[hybrid DFT (HSE06)] trigonal ZrTa₄Nb₃N₈ [#156]: formation energy = -1.29 eV per atom